1. vapor-phase conversion of Zn(C2H5)2 and NH2 into Zn(CH3CH)(C2H5) and NH3 by an abstraction mechanism: CCSD(T)//ωB97X-D3(BJ) (remark: the same calculation in ωB97M-V missed its lab check on activation energies; its basis overbinds saddles with such heavy atoms, so the barrier is probably too low) activation enthalpy at 298 K (from separated reactants, doublet path) 21.1 kJ/mol